Calculated properties

At the DFT-r2SCAN level, ThMnCo₄ in Cmmm shows a net magnetic moment μ of 1.53 μB per atom.

According to DFT-r2SCAN, Ti₄MoSi₃ in I4/mcm has a net magnetic moment μ of 0.00 μB per atom.

At the r2SCAN+rVV10 level, WSe₂ in P6̄m2 shows a net magnetic moment μ of 0.00 μB per atom.

At the r2SCAN+rVV10 level, NaLuO₂ in I4₁/amd shows a net magnetic moment μ of 0.00 μB per atom.